{"compound": "PtTe5", "space_group": "Cmmm", "system": "at 3 GPa", "method": "LDA (VWN)", "calculated energy gap [eV]": 0.0}
{"compound": "ordered Ti3In0.5Ga0.5N", "space_group": "Fm-3m", "method": "HSE06", "calculated energy gap [eV]": 0.0}
{"compound": "ordered Zr0.5Ti0.5O2Br2", "space_group": "C2", "method": "rVV10", "calculated energy gap [eV]": 1.8}
{"compound": "YTiAl4", "space_group": "F-43m", "method": "N12", "calculated energy gap [eV]": 0.0}